Calculated properties

According to r²SCAN+rVV10, the etch step (*Ge)3GeBr + HBr(g) → (*Ge)2GeBr2 + *GeH (HBr breaking the Ge-Ge back bond) on Ge(111), with one H on each top Ge atom (1.25 nm² cell) has a ΔE_ZPE, adsorbed reactant to TS of -0.06 eV, a ZPE correction to the transition-state energy relative to the separated reactants of -0.02 eV, a zero-point contribution to the adsorption energy of the reactant of 0.03 eV and a ΔE_ZPE for forming the product from the separated reactants of 0.06 eV.

According to rev-vdW-DF2, Ir in place of one Pd atom 3.9 Å below the Pd(100) surface has a vertical position of Ir above the clean surface's outermost atoms of -3.87 Å, an off-center displacement of Ir of 0.01 Å, a nearest-neighbor Ir–Pd distance of 2.73 Å, a QTAIM charge of Ir of 0.01 e and a maximum host-atom displacement of 0.03 Å.

According to transition-state theory on HSE06-D3(BJ)//r²SCAN+rVV10, the reaction O-AlMeCl* + H2O → O-AlCl(OH)* + CH4 (co-reactant's ligand exchange; following O-H* + AlMe2Cl → O-AlMeCl* + CH4; the grafted Al is bonded to one O and one OH of the surface) on amorphous HfO₂ with a surface OH density of 6.7 nm⁻² (computational cell spanning 1.19 nm^2) (remark: r2SCAN+rVV10 missed its lab check on barriers; one patch of a glass that a learned potential made; the barrier may be largely the molecule's release from another site) has a common logarithm of the reaction rate in s⁻¹ per open site under 1 Torr of reactant gas at 100 °C of -2.7, a common logarithm of the reaction rate in s⁻¹ per open site under 1 Torr of reactant gas at 200 °C of -1.8, a common logarithm of the reaction rate in s⁻¹ per open site under 1 Torr of reactant gas at 300 °C of -1.3, a common logarithm of the reaction rate in s⁻¹ per open site under 1 Torr of reactant gas at 400 °C of -0.8, a log10(k/s⁻¹) from the adsorbed state at 100 °C of -1.2 and a log10(k/s⁻¹) from the adsorbed state at 200 °C of 1.5.

According to r²SCAN-D4//ωB97X-D3(BJ), the prereaction complex for gas-phase formation of SiF(OH)₃ and HF from SiF₂(OH)₂ and H₂O by protonolysis (singlet spin state) (remark: not checked against measurements) has a relative enthalpy at 298 K (vs. separated reactants) of -32.5 kJ mol⁻¹.

At the level of a mean-field microkinetic model on optB88-vdW//rev-vdW-DF2 (worse than guessing on published processes), thermal ALD of MoSi₂ by sequential MoO₂Cl₂ and then Si₂H₆ exposures on Mo/Si-terminated tetragonal-phase MoSi₂(110) (doses: 10 Pa for 2 s then 100 Pa for 10 s, with 5 s purges) (remark: this model missed its lab check; some by-products' volatility is assumed; no growth of MoSi2, with solid SiO2 favoured; that may be false, as this functional puts deposition too far uphill) shows a net Mo GPC at 100 °C of 0.00 atoms/nm², a net Si GPC at 100 °C of 0.00 atoms/nm², a net Mo GPC at 300 °C of 0.00 atoms/nm², a net Si GPC at 300 °C of 0.00 atoms/nm², a net Mo GPC at 400 °C of 0.00 atoms/nm² and a net Si GPC at 400 °C of 0.00 atoms/nm².

At the r²SCAN molecular dynamics level, the recoil ejection of Mo from the surface of initially adsorbate-free Mo(100) slab with S added at an areal density of 1.3 nm⁻² (Mo kicked along the outward surface normal, bonded to the surface by 9 Mo-Mo and 1 Mo-S bonds, 1.42 Å beneath the topmost atom, 0.79 nm² supercell, T = 0 K) (remark: this method missed its lab check on differences between elements' cohesive energies; may be off, as the trajectory didn't conserve energy well; r2SCAN probably overstates the slab's magnetism; it probably has to squeeze past another atom) shows a threshold recoil energy of 7.29 eV and a threshold recoil energy divided by the unrelaxed removal energy of 1.10.

According to RPBE//r²SCAN+rVV10, the removal of one surface atom as Si(g) on 4H polytype SiC(11-20), adsorbed O coverage 3.7 nm⁻² on the initially clean surface (in-plane supercell area: 1.07 nm2) (remark: not checked against measurements; a lower structure may exist; a rebuilt layer, which a real surface needn't reach; an upper bound) has a minimum removal energy over the sites sampled, any ligands coming from the surface of 7.72 eV.

According to r²SCAN with HSE06 band edges, interstitial Cr in CaF2 [Fm-3m] (remark: a lower state may be missing; less sure for a partly filled d or f shell; an unsure finite-size correction; the host's gap may be too narrow) has a transition level ε(+3/+2) measured from the VBM of 3.33 eV, a transition level ε(+3/+2) measured down from the CBM of 6.11 eV, a transition level ε(+2/+1) measured from the VBM of 5.72 eV and a transition level ε(+2/+1) measured down from the CBM of 3.73 eV.

According to PBEsol ΔSCF on r²SCAN+rVV10 geometries, a Ge atom (in GeH3; bonded to 3 H, and to N of the surface) of reacted GeH4 (split into GeH3 (on N) and H (on Al)) on clean (10-10) surface of AlN (1.08 nm⁻² coverage) (remark: its lab check passed, but had no case like this; a 3p hole stands in for the 3d one; other products may be lower) has an EB(Ge 3d5/2) (adsorbate-free surface E_vac = 0, calibrated to one experimental line) of 36.04 eV.

At the HSE06 on r²SCAN+rVV10 geometries level, polar orthorhombic (Pca21) ZrO2 with Sr on 6.25% of the cation sites and Mo on 6.25% of the cation sites (stress-free, one quasi-random Zr28Sr2Mo2O64 cell, uniform polarization reversal with the polar and spacer layers swapping roles) (remark: not checked against measurements) shows a transition-state energy for polarization switching, relative to the initial polar state of 8.8 meV per formula unit.

According to r²SCAN+rVV10 on r²SCAN geometries, an extra Tl atom in amorphous Al2O3 (charge +1, Fermi level at mid-gap, mean over cells' lowest sites) (remark: not checked against measurements; a learned potential made the glass; the glass settled further in some cells) has a solution energy relative to bulk Tl of 0.59 eV and an insertion energy relative to an isolated Tl atom of -1.77 eV.

According to r²SCAN+rVV10, the reaction C5H5* → C5H4* + H* (ligand's decomposition on a metal; following CpH → C5H5* + H) on pristine W(110) surface (1.13 nm² simulation cell) has a forward reaction barrier, Ea,fwd of 0.95 eV and an energy barrier of the reverse step of 1.06 eV.

According to HISS, oxygen vacancy with incorporated nitrogen near the interface between amorphous Hf₀.₅Zr₀.₅O₂ and the amorphous SiO₂ beneath it (depth in a-Hf₀.₅Zr₀.₅O₂ = 1.2 Å, relative to interface 1) (remark: one site in one model; the defect moves or rebonds away from this site; includes a wider rearrangement of the stack; an unsure charge correction; the same calculation in HSE06 missed its lab check) has an Et − Ev (+4/-1), a-Hf₀.₅Zr₀.₅O₂ of 2.83 eV.

At the harmonic transition-state theory on optB88-vdW//rev-vdW-DF2 level, CH₃CH₂I* decomposition to CH₂CH₂I* and H* on the (0001) face of ruthenium carrying 2.5 acetylacetonate groups per square nanometer (1.59 nm² cell, acac: acetylacetonate) (remark: the same calculation in rev-vdW-DF2 missed its lab check on clean surfaces' barriers; the barrier may be too high, as the path starts above the reactants' lowest state) shows a log10 of the forward rate coefficient in s⁻¹ at 200 °C of -7.5, a log10 of the forward rate coefficient in s⁻¹ at 300 °C of -4.1, a log10 of the forward rate coefficient in s⁻¹ at 400 °C of -1.7 and a log10(reaction probability per collision from the gas) at 300 °C, site blocking by the layer ignored of -7.7.

According to HISS, Rh on Ga's site in zinc-blende GaAs [F-43m] (net spin 2 μB at charge 0 and 3 μB at charge -1) (remark: the spin is unsure) has a generalised configuration coordinate offset ΔQ between the 0 and -1 charge states of 2.46 amu^½ Å and a largest atom displacement on changing charge state, 0/-1 of 0.11 Å.

At the ωB97X-D3(BJ) level, gaseous PtMe2(PMe3) (name: dimethyl(trimethylphosphine)platinum) shows a zero-point energy correction of 5.116 eV.

According to HSE06 on r²SCAN geometries, a Ga atom (bonded to 4 O; 3.47 Å from the defect) at an O vacancy (charge 0; the missing O was bonded to 2 Ga and 2 Zn; nearest metals Ga at 1.5 Å, Zn at 1.6 Å, Zn at 2.3 Å, Ga at 2.7 Å and Ga at 3.5 Å) in amorphous 1:3:6 indium-gallium-zinc oxide (remark: such values missed their lab check; a learned potential made the glass) has a ⁷¹Ga C_Q of -21.5 MHz.

At the RPBE at r²SCAN's lattice level, an As–C defect pair (As_{C}–Cᵢ) in cubic diamond (C) (q = +2, point group C1, approximately Cs) shows a d_min(C–C) at the defect of 1.308 Å.

At the HSE06 ΔSCF level, a Ga atom (bonded to 4 O at 1.82 to 1.90 Å; 3.4 Å from the defect's centre; 1.2 Å into the amorphous InGaZnO4 from the interface) at an O vacancy with added H (charge +3; 0.4 Å into the amorphous InGaZnO4 from the interface) in a stack of a-Al₂O₃/a-InGaZnO₄ stack (remark: atoms' shifts narrowly missed their lab check; one small model of the interface; includes a wider rearrangement of the stack; an unsure alignment; atoms move off their sites; the passivant doesn't stay bonded at the defect) shows a Ga 2p core-electron binding energy shift (ΔCEBE), zeroed at the interior average of the amorphous InGaZnO₄ film without the defect of 1.06 eV.

According to RPBE on rescaled r²SCAN geometries, O bound to a monovacancy in Re [P6₃/mmc, no. 194] (equilibrium vacancies, 1 bar H₂O + 1 bar H₂, compound formation excluded) (remark: not checked against measurements) has a log10 of the oxygen solubility (atoms per host atom) at 100 °C of -51.9, a log10 of the oxygen solubility (atoms per host atom) at 400 °C of -29.6 and a log10 of the oxygen solubility (atoms per host atom) at 800 °C of -19.1.

According to PBEsol with a finer k-mesh on r²SCAN+rVV10 geometries, a shorted capacitor of wurtzite Al0.67Sc0.33N (0001) between Ta-ended TaN(111) electrodes (8 cation planes thick, ordered alloy with zigzag chains of the rarer cation, rock-salt TaN strained to fit the film, abrupt single-domain model, polarized from bottom to top, with one N vacancy in the outermost layer at the bottom interface, one per 55 Å², neutral cell) (remark: not checked against measurements; the electrode is strained by up to 5.4%; an electrode reconstructed) has an uncorrected E_form per vacancy with μ set by N₂ at 0 K of 2.80 eV.

At the optB88-vdW//rev-vdW-DF2 level, the reaction Al(N(CH3)2)(hfac)* → Al(N(CH3)2)* + hfac* on Al/Cu-terminated θ-CuAl2(101) (hfac: hexafluoroacetylacetonate) (remark: the same calculation in rev-vdW-DF2 missed its lab check; the surface itself rearranges; a much lower path may exist; DFT didn't follow the whole path) shows a transition-state energy relative to the adsorbed reactant of 1.74 eV.

At the r2SCAN level, a Zn atom (neighbours O at 2.00, 2.01, 2.09 and 2.21 Å; H at 1.71 Å; nearest metal Zn at 2.85 Å; 1.71 Å from the defect) at interstitial H (charge -1; as H on metal; nearest metals Zn at 1.7 Å, In at 1.9 Å, Zn at 2.2 Å, Zn at 3.3 Å and Zn at 3.3 Å) in amorphous 5:1:6 indium-gallium-zinc oxide (remark: such values missed their lab check; a learned potential made the glass; usually not the lowest form at this charge) shows a QCC C_Q for Zn-67 of 17.8 MHz and an EFG asymmetry parameter η of 0.69.

According to harmonic transition-state theory on RPBE//rev-vdW-DF2, the reaction SiH2OCH3* → CH3O* + SiH2* on Si-terminated HfSi(210) (axes b < c < a) has a log10 of the forward rate coefficient in s⁻¹ at 200 °C of 9.2, a log10 of the forward rate coefficient in s⁻¹ at 300 °C of 10.0, a log10 of the forward rate coefficient in s⁻¹ at 400 °C of 10.6 and a log10 kb (s⁻¹ per site, unit coverages) at 300 °C of 5.8.

At the ωB97M-V/SMD//B3LYP-D4 level, the aqueous cleavage of the Si-O bond of the silicon oxynitride cluster model Si(NH₂)₂(OH)-OSiH₃ by OH⁻ with N(CH₃)₄⁺ (3 extra explicit H2O, [preassociated etchant] = 1 M, associative mechanism) (remark: this method missed its lab check) shows an activation free energy at 25 °C (largest rise from the reactants or any earlier minimum) of 47.8 kJ mol⁻¹ and a common logarithm of the transition-state theory (TST) rate per bond per second with 1 molar pre-associated etchant at 25 °C of 4.4.

According to PBEsol, magnesium- and silicon-codoped wurtzite AlN, with 8.33% and 8.33% of cation sites occupied, respectively (biaxially strained (+3%) (0001) film, single Al₄₀Mg₄Si₄N₄₈ SQS, coherent polarization reversal through the layered hexagonal phase) (remark: the same calculation in r2SCAN+rVV10 missed its lab check; real films switch at far lower fields) has an intrinsic Ec from the steepest slope of the path (forward) of 21.0 MV/cm and an intrinsic coercive field for backward switching, from the steepest slope of the energy path of 21.0 MV/cm.

According to ωB97M-V/SMD//B3LYP-D4, the first transition state in the aqueous cleavage of the Si-O bond of Si(OH)3-OH by H3PO4 (4 further explicit waters, etchant at 1 mol/L, associative path; at this point: Si-O forms) has a Wiberg bond index of the Si–O bond to the leaving group of 0.68, an intrinsic atomic orbital partial charge on the central silicon atom of 1.90 e, an IAO-derived partial atomic charge on the O being displaced of -0.87 e and a bond order (Wiberg) of the nascent Si–O bond of 0.24.

According to CCSD(T)//ωB97X-D3(BJ), the gas-phase reaction of Rh(CH₂CHCH₂)(CO) with GeH₄ giving the oxidative-addition product RhH(CH₂CHCH₂)(GeH₃)(CO) (remark: the same calculation in ωB97M-V missed its lab check on transition metals' reaction enthalpies; the bond is only partly broken in the product) has a ΔH of reaction at 298 K of -132.3 kJ mol⁻¹.

At the ωB97M-V/C-PCM//B3LYP-D4 with no outer waters level, the aqueous ligand substitution [B(H₃SiO₄)(OH)₂] + H₄SiO₄ → [B(H₃SiO₄)₂(OH)] + H₂O (ligand, in any protonation state: silicate) (remark: not checked against measurements, and ωB97M-V/SMD's mean absolute error on binding constants is 9.3 log units) shows a log K at 25 °C of -1.9.

According to LDA on r²SCAN+rVV10 geometries, Y dopant on the Hf site at the 180° (010) domain wall in orthorhombic Pca2_1 HfO₂ (tetragonal pattern conserved, polar layers in registry, ε_biax = +1% perpendicular to the polar axis, q = -1, defect at (0, 0, 0) in fractional coordinates of the non-polar parent cell, 53 Å² of wall per defect) (remark: not checked against measurements; uncorrected for its images' field, which can attract the wall) has a binding energy of the defect to the domain wall, positive for attraction of 0.023 eV and a magnitude of ΔE between the domains on either side of the wall of 0.000 eV.

At the r²SCAN-D4//rev-vdW-DF2 level, solid Ti(C11H19N2)3(C4H6N3) (C11H19N2 has SMILES CC(C)(C)c1cc(C(C)(C)C)[n-]n1, C4H6N3 has SMILES Cc1n[n-]c(C)n1) (molecular crystal, P21/c, Z = 4 (primitive cell), ordered model of the disordered structure) (remark: the same calculation in rev-vdW-DF2 missed its lab check on differences between like compounds) shows a static sublimation energy without vibrational contributions of 162.3 kJ mol⁻¹, a ΔH_sub(298 K) estimated as ΔE_static − 2RT of 157.4 kJ mol⁻¹ and a D4 dispersion contribution to the static sublimation energy of 122.4 kJ mol⁻¹.

At the PBEsol on HSE06 geometries level, Co on Ti's site in rutile TiO2 [P42/mnm] (charge -1, spin 2, about D2h symmetry, nucleus: O with 3 Ti at 1.94 to 1.99 Å, 4.5 Å from the atom with the most spin, mean of 2 alike) (remark: the ground state is unsure) shows an isotropic ¹⁷O hyperfine constant A_iso of -0.46 MHz, an anisotropic ¹⁷O hyperfine coupling constant b (A∥ = a + 2b) of -0.24 MHz and a N↑ − N↓ in the atom's Voronoi cell of 0.007 electrons.